{"formula": "MgRhAuIn", "sg": "P4mm, No. 99", "xc": "r2SCAN", "remark": "metallic, and in good metals electrons carry most of the heat", "Pugh's ratio B/G": 3.68, "P-wave velocity V_P [km s⁻¹]": 3.90, "S-wave velocity V_S [km s⁻¹]": 1.74, "mean sound speed [km s⁻¹]": 1.96, "θ_D [K]": 227, "amorphous limit of the lattice thermal conductivity [W/mK]": 0.62}